Computed values

HSE06//r²SCAN+rVV10 gives the removal of one surface atom as SiF4(g) on rearranged F-containing amorphous SiO₂ after adsorption of 2.8 HF/nm² (surface unit cell of 1.45 nm²) (remark: not checked against measurements; a rebuilt layer, which a real surface needn't reach; an upper bound; one patch of a glass that a learned potential made) a removal energy at the easiest site found, with any ligands taken from the surface of 1.26 eV.